{"formula": "NbZrAg", "sg": "I4mm", "xc": "r2SCAN", "crystallographic density D_x [g/cc]": 8.433, "nearest-neighbor distance averaged over all atoms [Å]": 2.914, "lattice constant a [Å]": 2.914, "unit-cell parameter c [Å]": 13.54, "mean distance d_avg of the 12 nearest atoms from the Nb site [Å]": 2.992}
{"formula": "monoclinic Zr4Fe2Pt2Bi3Sb", "sg": "C2", "xc": "HSE06", "crystallographic density D_x [g/cc]": 10.81, "nearest-neighbor distance averaged over all atoms [Å]": 2.655, "lattice constant a [Å]": 13.94, "b lattice parameter [Å]": 6.310, "unit-cell parameter c [Å]": 6.302, "conventional unit-cell parameter β [degrees]": 116.4}
{"formula": "tetragonal Lu3O4Br", "sg": "P4/mmm", "xc": "r2SCAN", "crystallographic density D_x [g/cc]": 8.549, "nearest-neighbor distance averaged over all atoms [Å]": 2.311, "lattice constant a [Å]": 3.828, "unit-cell parameter c [Å]": 8.864, "average distance from the Lu site to its first coordination shell [Å]": 2.226}
{"formula": "InBr2I", "sg": "P63/mmc", "xc": "r2SCAN", "crystallographic density D_x [g/cc]": 3.487, "nearest-neighbor distance averaged over all atoms [Å]": 2.876, "lattice constant a [Å]": 5.087, "unit-cell parameter c [Å]": 17.07, "mean distance d_avg of the 6 nearest atoms from the In site [Å]": 3.315}
{"formula": "tetragonal ZrAlC", "sg": "P4/nmm", "xc": "r2SCAN", "crystallographic density D_x [g/cc]": 5.093, "nearest-neighbor distance averaged over all atoms [Å]": 2.059, "lattice constant a [Å]": 3.386, "unit-cell parameter c [Å]": 7.404, "mean distance d_avg of the 5 nearest atoms from the Zr site [Å]": 2.362}
{"formula": "orthorhombic CoNi2RhAl4", "sg": "Pmmm", "xc": "r2SCAN", "crystallographic density D_x [g/cc]": 6.674, "nearest-neighbor distance averaged over all atoms [Å]": 2.481, "lattice constant a [Å]": 2.882, "b lattice parameter [Å]": 5.769, "unit-cell parameter c [Å]": 5.793, "mean distance d_avg of the 14 nearest atoms from the Rh site [Å]": 2.690}
{"formula": "tetragonal Cd2La3In", "sg": "P4/mmm", "xc": "r2SCAN", "crystallographic density D_x [g/cc]": 6.832, "nearest-neighbor distance averaged over all atoms [Å]": 3.403, "lattice constant a [Å]": 3.887, "unit-cell parameter c [Å]": 12.17, "mean distance d_avg of the 8 nearest atoms from the Cd site [Å]": 3.411}
{"formula": "half-Heusler TaPtGa", "case": "[110] axis strained uniaxially by +1%", "xc": "r2SCAN", "crystallographic density D_x [g/cc]": 13.52, "nearest-neighbor distance averaged over all atoms [Å]": 2.605, "d_min(Pt–first shell) [Å]": 2.605, "d_max from Pt to its first coordination shell [Å]": 2.616, "mean transverse normal strain [%]": -0.305}
{"formula": "rhombohedral Ca2AuN", "sg": "R-3m", "xc": "HSE06", "crystallographic density D_x [g/cc]": 5.892, "nearest-neighbor distance averaged over all atoms [Å]": 2.613, "lattice constant a [Å]": 3.637, "unit-cell parameter c [Å]": 21.48, "mean distance d_avg of the 3 nearest atoms from the Ca site [Å]": 2.433}
{"formula": "rhombohedral CdGe3I8", "sg": "R-3m", "xc": "r2SCAN+rVV10", "crystallographic density D_x [g/cc]": 5.204, "nearest-neighbor distance averaged over all atoms [Å]": 3.000, "lattice constant a [Å]": 8.449, "unit-cell parameter c [Å]": 20.84, "Ge–neighbour distance averaged over the 6 closest atoms [Å]": 3.001, "Cd–neighbour distance averaged over the 6 closest atoms [Å]": 2.999}
{"formula": "Sr6AlFeO2", "sg": "Fm-3m", "xc": "PBEsol", "remark": "doubtful", "crystallographic density D_x [g/cc]": 4.061, "nearest-neighbor distance averaged over all atoms [Å]": 2.750, "lattice constant a [Å]": 10.16, "Al–neighbour distance averaged over the 12 closest atoms [Å]": 3.591, "Fe–neighbour distance averaged over the 12 closest atoms [Å]": 3.591}
{"formula": "rhombohedral FrOsF6", "sg": "R-3m", "xc": "HSE06", "crystallographic density D_x [g/cc]": 5.282, "nearest-neighbor distance averaged over all atoms [Å]": 2.053, "lattice constant a [Å]": 8.266, "unit-cell parameter c [Å]": 8.403, "mean distance d_avg of the 6 nearest atoms from the Os site [Å]": 1.880}